HSE06 gives BeZn2S3 (space group P3m1, no. 156) (under an applied pressure of 1 GPa) (remark: without LO-TO splitting) a highest zone-center phonon frequency of 604 cm-1.
r²SCAN+SOC predicts that SnPb3C2Ge2 (space group Pmm2) has a density of states within about 0.2 eV of the Fermi level of 0.238 states/eV per atom.